First-principles data

When GaTeS3 [P21/c] is calculated with r2SCAN+rVV10, the ratio of bulk modulus to shear modulus is 1.54, the compressional wave velocity is 3.27 km/s, the transverse wave speed cT is 1.93 km/s, the average sound velocity is 2.13 km/s, the ΘD is 217 K and the lower limit of lattice thermal conductivity is 0.46 W/m-K.
We ran r2SCAN+rVV10 on the cesium magnesium chloride Cs4Mg3Cl10 [I4/mmm] and found that its mean atoms-in-molecules (AIM) charge on Cs is 0.86 e, its mean atoms-in-molecules (AIM) charge on Mg is 1.75 e and its mean atoms-in-molecules (AIM) charge on Cl is -0.87 e.
We ran r2SCAN+rVV10 on the potassium thallium ruthenium bromide KTlRuBr6 [P-31c] and found that its computed smallest valence-to-conduction band separation at the same k-point is 0.74 eV and its bandgap calculated with spin–orbit coupling (SOC) is 0.67 eV.
We ran r2SCAN+rVV10 on K2ZnI4 [P21] and found that its ΔE_hull is 0.0 meV per atom, its cohesive energy (E_coh) is 2.60 eV/atom, its volumetric mass density is 3.88 g cm⁻³ and its formation energy with SOC is -1.254 eV/atom.